Relaxed structures from a DFT study of Cu on W's site at the 1/2⟨111⟩ edge dislocation in W (Im-3m)

They can include metastable forms and reference structures, such as a clean host or a free molecule. Learned potentials proposed many of the starting structures, and made any amorphous part.

The defect in the dipole's cell (CuW608), relaxed in PBEsol with the first 428 atoms held:
609
Lattice="39.8148 0 0 0.4843 31.2347 -2.5757 0 0 7.7272" pbc="T T T"
W 19.298 15.622 -1.289
W 0.711 15.689 -1.291
W 3.355 15.82 -1.294
W 16.659 15.759 -1.286
W 6.01 15.929 -1.294
W 14.012 15.882 -1.284
W 8.679 15.984 -1.291
W 11.351 15.967 -1.287
W 3.272 20.339 -1.292
W 16.762 20.297 -1.286
W 5.967 20.417 -1.292
W 11.377 20.444 -1.288
W 14.076 20.389 -1.286
W 8.672 20.455 -1.29
W 3.152 24.807 -1.289
W 16.925 24.777 -1.291
W 5.909 24.88 -1.291
W 8.663 24.918 -1.29
W 11.415 24.911 -1.289
W 14.168 24.861 -1.289
W 19.92 29.047 -1.291
W 40.011 29.091 -1.287
W 3.028 29.21 -1.289
W 17.08 29.177 -1.29
W 5.849 29.31 -1.29
W 14.257 29.289 -1.29
W 8.653 29.368 -1.291
W 11.45 29.361 -1.29
W 5.374 9.097 -0.057
W 7.901 9.272 -0.063
W 0.574 0.068 -0.001
W 17.627 0.074 -0.002
W 3.426 0.197 -0.001
W 14.772 0.211 -0.003
W 6.273 0.311 -0.003
W 11.928 0.324 0
W 9.102 0.365 -0.002
W 26.237 4.12 -0.001
W 29.012 4.095 0
W 31.789 4.123 0.001
W 23.455 4.192 0
W 34.573 4.195 0
W 20.657 4.295 0.002
W 37.372 4.295 -0.003
W 0.37 4.408 -0.006
W 17.84 4.415 0.005
W 3.21 4.536 -0.01
W 14.991 4.553 0.006
W 6.105 4.687 -0.01
W 12.079 4.715 -0.001
W 9.093 4.819 0
W 23.569 8.638 -0.002
W 26.292 8.576 -0.002
W 29.019 8.553 -0.001
W 31.748 8.574 0.001
W 34.474 8.634 0.002
W 20.855 8.729 0.001
W 37.193 8.722 -0.002
W 18.154 8.838 0.008
W 39.901 8.827 -0.008
W 2.76 8.949 -0.023
W 15.489 8.968 0.026
W 10.375 9.293 0.041
W 37.052 13.234 0.002
W 21.007 13.252 -0.003
W 18.364 13.384 -0.001
W 39.701 13.363 0
W 2.523 13.502 -0.004
W 15.731 13.528 0.002
W 5.157 13.643 -0.005
W 7.801 13.742 -0.004
W 13.098 13.666 0.002
W 10.452 13.753 0
W 18.472 17.949 0.001
W 2.43 18.047 -0.005
W 5.097 18.148 -0.005
W 15.82 18.071 0.002
W 7.779 18.21 -0.003
W 10.468 18.217 0
W 13.151 18.166 0.002
W 18.644 22.481 -0.005
W 2.308 22.552 -0.002
W 5.031 22.632 -0.004
W 15.933 22.578 -0.001
W 7.758 22.681 -0.003
W 10.486 22.687 -0.001
W 13.212 22.651 0
W 18.875 26.91 -0.005
W 2.158 26.983 0
W 16.072 27.02 -0.002
W 4.952 27.076 -0.002
W 7.733 27.134 -0.003
W 10.508 27.145 -0.002
W 13.285 27.104 -0.001
W 21.919 31.124 0
W 36.119 31.087 -0.002
W 38.972 31.217 -0.001
W 12.895 9.13 0.063
W 7.845 6.914 1.249
W 25.276 1.925 1.288
W 28.078 1.872 1.288
W 30.875 1.887 1.288
W 22.458 2.027 1.288
W 33.685 1.962 1.288
W 36.509 2.071 1.286
W 19.623 2.152 1.289
W 39.346 2.193 1.285
W 2.385 2.325 1.284
W 16.77 2.29 1.288
W 13.895 2.44 1.286
W 5.261 2.468 1.286
W 8.141 2.579 1.282
W 11.014 2.568 1.288
W 28.098 6.325 1.287
W 30.85 6.332 1.288
W 22.591 6.436 1.289
W 25.346 6.362 1.287
W 33.605 6.383 1.288
W 19.829 6.534 1.292
W 36.365 6.465 1.286
W 17.058 6.646 1.3
W 39.13 6.564 1.281
W 2.091 6.674 1.271
W 4.908 6.789 1.259
W 14.248 6.765 1.31
W 11.331 6.902 1.325
W 25.418 10.831 1.284
W 28.12 10.79 1.286
W 30.826 10.796 1.288
W 33.528 10.847 1.29
W 22.728 10.913 1.284
W 36.219 10.936 1.29
W 20.054 11.022 1.287
W 38.894 11.047 1.287
W 17.401 11.149 1.293
W 1.731 11.175 1.279
W 4.355 11.326 1.27
W 14.775 11.3 1.302
W 6.958 11.479 1.267
W 9.565 11.543 1.288
W 12.173 11.461 1.306
W 20.178 15.576 1.285
W 1.592 15.734 1.284
W 17.539 15.714 1.289
W 14.896 15.844 1.292
W 4.239 15.86 1.281
W 12.24 15.945 1.29
W 6.899 15.955 1.283
W 9.57 15.986 1.287
W 1.483 20.271 1.284
W 17.653 20.261 1.288
W 4.169 20.369 1.283
W 6.868 20.435 1.285
W 12.278 20.431 1.289
W 14.973 20.361 1.29
W 9.574 20.457 1.287
W 1.309 24.746 1.289
W 17.845 24.745 1.283
W 4.072 24.835 1.286
W 15.086 24.836 1.286
W 6.828 24.898 1.285
W 9.58 24.921 1.286
W 12.332 24.899 1.287
W 20.871 29.001 1.285
W 1.141 29.131 1.288
W 18.025 29.135 1.285
W 3.97 29.246 1.286
W 6.786 29.336 1.285
W 12.383 29.343 1.285
W 15.196 29.255 1.286
W 9.586 29.374 1.285
W 3.644 8.994 2.544
W 6.228 9.16 2.504
W 8.746 9.3 2.54
W 18.579 0.028 2.575
W 1.525 0.112 2.575
W 4.377 0.238 2.574
W 15.724 0.166 2.573
W 7.218 0.338 2.571
W 12.874 0.291 2.574
W 10.042 0.362 2.574
W 27.163 4.106 2.575
W 29.937 4.099 2.576
W 32.716 4.143 2.576
W 24.384 4.164 2.575
W 35.505 4.226 2.575
W 21.591 4.258 2.577
W 38.308 4.331 2.572
W 1.313 4.449 2.568
W 18.781 4.373 2.579
W 15.946 4.505 2.583
W 4.167 4.583 2.566
W 7.089 4.737 2.574
W 13.058 4.661 2.581
W 10.076 4.81 2.566
W 24.476 8.614 2.573
W 27.2 8.563 2.574
W 29.928 8.555 2.576
W 32.656 8.59 2.577
W 21.758 8.696 2.575
W 35.381 8.661 2.577
W 19.052 8.8 2.581
W 38.098 8.755 2.572
W 0.982 8.865 2.564
W 16.375 8.921 2.593
W 13.754 9.07 2.625
W 11.222 9.255 2.642
W 21.891 13.211 2.572
W 19.244 13.339 2.574
W 37.936 13.276 2.577
W 0.766 13.408 2.574
W 16.608 13.479 2.577
W 3.401 13.55 2.571
W 13.976 13.623 2.578
W 6.037 13.683 2.571
W 11.336 13.732 2.577
W 8.685 13.758 2.573
W 19.353 17.905 2.576
W 0.66 17.966 2.572
W 16.705 18.033 2.577
W 3.317 18.084 2.57
W 14.043 18.138 2.578
W 5.99 18.174 2.571
W 8.675 18.219 2.573
W 11.364 18.205 2.576
W 16.838 22.548 2.574
W 3.215 22.581 2.572
W 14.12 22.63 2.576
W 5.939 22.653 2.572
W 8.667 22.688 2.573
W 11.395 22.68 2.575
W 19.814 26.871 2.57
W 40.102 26.911 2.577
W 3.09 27.016 2.574
W 17.005 26.986 2.572
W 5.88 27.1 2.573
W 8.658 27.144 2.573
W 11.433 27.137 2.574
W 14.212 27.08 2.574
W 22.871 31.078 2.576
W 37.07 31.13 2.574
W 20.015 31.216 2.575
W 3.022 6.712 3.841
W 5.87 6.835 3.829
W 5.223 11.382 3.842
W 7.826 11.514 3.846
W 26.212 1.9 3.864
W 29.01 1.869 3.864
W 31.81 1.906 3.864
W 23.399 1.989 3.863
W 34.625 1.996 3.863
W 20.57 2.109 3.864
W 37.454 2.111 3.861
W 0.48 2.236 3.86
W 17.724 2.243 3.864
W 3.342 2.372 3.86
W 14.856 2.39 3.862
W 6.223 2.512 3.862
W 11.973 2.532 3.86
W 9.099 2.584 3.859
W 26.263 6.345 3.862
W 29.015 6.322 3.863
W 31.768 6.345 3.864
W 23.51 6.408 3.863
W 34.524 6.407 3.863
W 20.75 6.499 3.866
W 37.286 6.497 3.86
W 0.238 6.599 3.854
W 17.984 6.607 3.872
W 15.193 6.724 3.884
W 8.96 6.919 3.85
W 12.319 6.864 3.899
W 26.318 10.813 3.861
W 29.022 10.786 3.862
W 31.728 10.808 3.864
W 23.624 10.882 3.859
W 34.427 10.874 3.866
W 20.943 10.983 3.861
W 37.113 10.971 3.865
W 18.283 11.105 3.866
W 39.78 11.088 3.86
W 2.609 11.222 3.852
W 15.648 11.246 3.874
W 13.041 11.413 3.883
W 10.437 11.53 3.874
W 39.646 15.643 3.862
W 18.419 15.668 3.863
W 2.473 15.778 3.858
W 15.778 15.802 3.867
W 5.124 15.897 3.857
W 13.127 15.916 3.867
W 7.788 15.974 3.86
W 10.46 15.981 3.864
W 18.542 20.222 3.863
W 2.377 20.306 3.859
W 15.868 20.331 3.865
W 5.068 20.395 3.859
W 7.77 20.447 3.861
W 13.178 20.412 3.865
W 10.476 20.453 3.863
W 18.767 24.71 3.857
W 2.231 24.778 3.863
W 16.005 24.808 3.861
W 4.99 24.859 3.861
W 7.746 24.911 3.861
W 10.498 24.919 3.862
W 13.25 24.882 3.862
W 39.063 29.049 3.864
W 18.971 29.092 3.86
W 2.086 29.171 3.863
W 16.137 29.217 3.861
W 4.91 29.28 3.861
W 13.319 29.319 3.861
W 7.72 29.356 3.861
W 10.518 29.371 3.861
W 16.676 0.12 5.149
W 5.325 0.277 5.149
W 13.822 0.253 5.149
W 8.161 0.356 5.148
W 36.438 4.259 5.149
W 39.246 4.369 5.146
W 2.259 4.491 5.142
W 5.133 4.634 5.141
W 11.078 4.768 5.137
W 25.384 8.593 5.149
W 39.001 8.79 5.146
W 1.873 8.905 5.135
W 4.513 9.043 5.108
W 7.064 9.223 5.073
W 22.777 13.173 5.147
W 20.125 13.295 5.148
W 1.645 13.455 5.149
W 4.278 13.598 5.146
W 6.918 13.717 5.147
W 1.544 18.008 5.147
W 4.206 18.118 5.146
W 6.884 18.195 5.147
W 17.742 22.515 5.148
W 4.122 22.608 5.147
W 6.848 22.669 5.148
W 17.939 26.949 5.147
W 6.806 27.119 5.148
W 9.583 27.148 5.149
W 15.141 27.052 5.149
W 39.438 0.025 5.15
W 2.475 0.155 5.151
W 10.984 0.347 5.151
W 25.311 4.14 5.151
W 28.088 4.098 5.151
W 30.863 4.108 5.152
W 22.524 4.224 5.152
W 33.644 4.167 5.151
W 19.72 4.334 5.154
W 16.896 4.459 5.158
W 14.028 4.606 5.156
W 8.095 4.783 5.159
W 28.11 8.556 5.15
W 30.838 8.562 5.152
W 33.565 8.611 5.153
W 22.663 8.666 5.15
W 36.287 8.69 5.151
W 19.952 8.763 5.154
W 17.263 8.878 5.163
W 14.616 9.017 5.187
W 12.057 9.2 5.225
W 9.556 9.3 5.156
W 38.819 13.319 5.152
W 17.486 13.431 5.151
W 14.854 13.577 5.154
W 12.218 13.703 5.154
W 9.568 13.762 5.15
W 17.589 17.992 5.153
W 14.932 18.106 5.154
W 9.572 18.221 5.15
W 12.259 18.189 5.153
W 1.403 22.52 5.151
W 15.027 22.606 5.151
W 9.577 22.69 5.15
W 12.304 22.668 5.151
W 1.223 26.947 5.152
W 4.022 27.047 5.15
W 12.358 27.123 5.15
W 23.822 31.034 5.152
W 20.968 31.17 5.151
W 38.021 31.173 5.15
W 27.145 1.883 6.44
W 29.943 1.875 6.44
W 32.746 1.932 6.439
W 24.338 1.955 6.439
W 35.567 2.032 6.438
W 21.515 2.067 6.44
W 18.675 2.197 6.44
W 38.399 2.151 6.436
W 1.431 2.28 6.436
W 15.814 2.339 6.439
W 4.301 2.42 6.437
W 12.933 2.49 6.436
W 7.182 2.55 6.436
W 10.057 2.582 6.439
W 27.181 6.332 6.438
W 29.933 6.325 6.439
W 24.428 6.383 6.439
W 32.686 6.362 6.44
W 35.444 6.435 6.438
W 21.671 6.467 6.441
W 38.208 6.53 6.435
W 1.163 6.636 6.426
W 18.907 6.569 6.446
W 3.961 6.749 6.413
W 6.849 6.882 6.393
W 27.219 10.799 6.437
W 29.924 10.788 6.439
W 32.629 10.825 6.441
W 21.835 10.947 6.436
W 24.52 10.855 6.435
W 35.324 10.903 6.442
W 38.005 11.008 6.439
W 0.849 11.131 6.433
W 19.167 11.063 6.44
W 16.523 11.196 6.447
W 3.483 11.273 6.424
W 6.089 11.435 6.417
W 8.694 11.537 6.429
W 16.128 6.685 6.456
W 13.293 6.811 6.466
W 10.273 6.922 6.451
W 13.906 11.357 6.457
W 11.304 11.501 6.455
W 29.913 19.699 -1.284
W 27.312 19.764 -1.311
W 32.517 19.801 -1.266
W 24.711 19.905 -1.309
W 35.117 19.964 -1.272
W 22.087 20.055 -1.298
W 37.748 20.112 -1.283
W 0.592 20.234 -1.29
W 19.435 20.183 -1.29
W 28.261 24.307 -1.322
W 25.292 24.442 -1.32
W 34.614 24.487 -1.261
W 22.467 24.559 -1.308
W 37.424 24.606 -1.275
W 0.386 24.713 -1.285
W 19.689 24.672 -1.297
W 28.534 28.651 -1.291
W 31.395 28.671 -1.282
W 25.657 28.761 -1.287
W 34.276 28.807 -1.288
W 22.776 28.908 -1.29
W 37.155 28.959 -1.287
W 31.7 24.33 -1.25
W 26.585 22.067 -0.082
W 29.024 13.025 -0.002
W 31.712 13.047 0.001
W 23.665 13.142 -0.005
W 26.338 13.059 -0.004
W 34.39 13.123 0.004
W 29.03 17.489 -0.001
W 31.683 17.521 0.004
W 26.39 17.558 -0.005
W 34.32 17.643 0.006
W 23.753 17.68 -0.006
W 21.117 17.818 -0.002
W 36.953 17.786 0.003
W 39.593 17.923 -0.002
W 29.089 21.944 -0.015
W 24.007 22.238 -0.033
W 34.087 22.191 0.047
W 36.723 22.336 0.018
W 21.346 22.368 -0.014
W 39.409 22.453 0.004
W 30.463 26.41 0.006
W 27.498 26.478 0.004
W 24.555 26.649 -0.01
W 33.433 26.588 0.007
W 36.323 26.747 0.008
W 21.696 26.785 -0.009
W 39.16 26.873 0.003
W 27.612 30.896 -0.002
W 30.433 30.878 0.001
W 24.771 30.994 0
W 33.263 30.956 0.002
W 31.549 21.997 0.121
W 26.257 24.402 1.244
W 25.472 15.337 1.282
W 28.136 15.266 1.284
W 30.807 15.27 1.289
W 33.473 15.344 1.292
W 22.821 15.449 1.283
W 36.124 15.464 1.291
W 38.766 15.598 1.288
W 28.194 19.737 1.287
W 30.784 19.728 1.298
W 25.583 19.856 1.267
W 33.38 19.855 1.315
W 22.967 20.011 1.275
W 35.989 20.019 1.3
W 20.321 20.141 1.283
W 38.632 20.154 1.291
W 29.399 24.234 1.31
W 32.702 24.383 1.333
W 23.401 24.521 1.265
W 35.561 24.528 1.31
W 20.613 24.636 1.277
W 38.353 24.643 1.297
W 29.488 28.644 1.287
W 26.616 28.718 1.287
W 32.354 28.708 1.292
W 23.733 28.86 1.286
W 35.239 28.861 1.288
W 38.109 29.004 1.289
W 27.474 22.044 2.471
W 24.899 22.192 2.529
W 27.232 13.042 2.573
W 29.92 13.025 2.575
W 24.554 13.11 2.571
W 32.605 13.069 2.578
W 35.279 13.158 2.579
W 27.266 17.519 2.57
W 29.916 17.484 2.576
W 24.63 17.636 2.569
W 32.564 17.554 2.581
W 35.198 17.689 2.581
W 21.996 17.773 2.572
W 37.831 17.833 2.576
Cu 29.914 21.875 2.611
W 34.943 22.246 2.609
W 22.244 22.327 2.556
W 19.552 22.443 2.568
W 37.609 22.377 2.587
W 0.496 22.487 2.578
W 28.486 26.43 2.582
W 31.456 26.46 2.577
W 25.522 26.598 2.565
W 34.403 26.646 2.583
W 22.644 26.742 2.566
W 37.273 26.791 2.582
W 28.553 30.879 2.575
W 31.373 30.896 2.579
W 25.72 30.955 2.575
W 34.212 30.995 2.577
W 32.348 22.095 2.673
W 26.447 19.807 3.833
W 23.842 19.961 3.846
W 27.212 24.35 3.816
W 24.337 24.483 3.835
W 21.537 24.598 3.848
W 26.359 15.308 3.859
W 29.027 15.26 3.862
W 31.698 15.286 3.867
W 23.704 15.409 3.858
W 34.359 15.38 3.869
W 21.06 15.534 3.861
W 37.005 15.507 3.866
W 29.042 19.709 3.856
W 31.632 19.772 3.864
W 34.244 19.911 3.881
W 21.205 20.099 3.856
W 36.866 20.067 3.871
W 39.517 20.195 3.864
W 30.628 24.231 3.861
W 33.665 24.446 3.899
W 36.494 24.567 3.88
W 39.277 24.679 3.869
W 27.577 28.675 3.861
W 30.442 28.65 3.869
W 24.694 28.811 3.863
W 33.316 28.758 3.866
W 36.199 28.911 3.864
W 21.821 28.956 3.861
W 28.267 21.963 5.036
W 28.127 13.03 5.149
W 25.445 13.081 5.146
W 28.148 17.497 5.148
W 25.509 17.595 5.144
W 22.874 17.727 5.146
W 25.742 22.135 5.088
W 23.126 22.283 5.124
W 20.45 22.405 5.142
W 29.477 26.399 5.149
W 26.497 26.544 5.148
W 23.596 26.697 5.141
W 20.753 26.829 5.144
W 30.815 13.034 5.152
W 33.498 13.093 5.155
W 36.166 13.195 5.155
W 30.801 17.501 5.153
W 33.438 17.601 5.154
W 36.075 17.737 5.155
W 20.237 17.863 5.151
W 38.711 17.879 5.15
W 30.72 21.947 5.213
W 33.229 22.13 5.216
W 35.834 22.292 5.174
W 38.509 22.417 5.159
W 32.44 26.516 5.153
W 35.368 26.699 5.16
W 38.218 26.833 5.156
W 26.667 30.922 5.15
W 29.492 30.872 5.152
W 32.316 30.922 5.155
W 35.162 31.038 5.152
W 27.245 15.282 6.435
W 29.918 15.26 6.439
W 32.587 15.312 6.443
W 24.586 15.37 6.433
W 35.242 15.42 6.443
W 21.94 15.49 6.435
W 37.886 15.552 6.441
